Simulation summary

compound; system; theory; O-H bond length of the most positive H [Å]; zero-point energy [kJ/mol]; coordination number of Ta
[Ta(C9H6NO)(OH)4] in water; "distorted octahedral, singlet, ligand bound by 1 phenolic O and 1 ring N; ligand, in any protonation state: 8-hydroxyquinolinate"; B3LYP-D4/C-PCM with no outer waters; 0.969; 474.9; 6